DFT results

r2SCAN predicts that Mg2(PO4)Cl in No. 33 has an electron effective mass of 0.44 electron masses.
r2SCAN gives Li4Ba2SrP4 in No. 71 an electron effective mass of 0.55 electron masses.
r²SCAN+rVV10 gives Rb4Ba2SnP4 in No. 9 an electron effective mass of 0.31 electron masses.
r²SCAN+rVV10 predicts that C8H6N6O5 in No. 2 has an electron effective mass of 5.30 electron masses.